Simulation summary

beta-Si3N4 (P63/m), (0001) surface, 4.4 Å film
functional: HSE06@PBE
calculated direct band gap: 2.826 eV
experiment: bulk Si3N4 (c (cubic), Fd-3m): band gap 4.8 eV

monoclinic Ga$_8$Se$_7$S (Cm), 2D sheet, 2-layer
functional: HSE06@PBE
calculated direct band gap: 2.286 eV